Within DFT-r2SCAN, Bi substituting for Se in AgInSe2 (R-3m) (7.14% Bi) is found to have a DOS within ~0.4 eV of E_F of 0.313 states/eV per atom.
Within SCAN, Ba2FeNbO6 (Fm-3m, #225) (remark: not the ground state) is found to have a total magnetic moment per atom of 0.50 μ_B/atom.